Simulation summary

1. Si(100)-(2×1), with one H on each dimer atom, reaction Si-H* + Hf(MeCp)2Me2 → Si-Me* + HfH(MeCp)2Me (Hf(MeCp)2Me2 = dimethylbis(methylcyclopentadienyl)hafnium), 1.18 nm² cell: HSE06-D3(BJ)//r2SCAN+rVV10 (remark: r2SCAN+rVV10 missed its lab check on barriers; crowded by its periodic images) transition-state energy relative to the adsorbed state 1.06 eV
2. H-covered Si(110) surface, apart from the reacting sites, reaction SiH2CH3* → SiH* + CH4(g) (elimination from an adsorbed fragment; the group's CH3 leaves with one of its own H atoms) at two bonded surface atoms (Ge-SiH2CH3 and Ge-H), 1.25 nm² surface cell: r2SCAN+rVV10 (remark: not checked against measurements) activation energy from the start of the reaction path 2.76 eV, reverse barrier from the adsorbed products 0.99 eV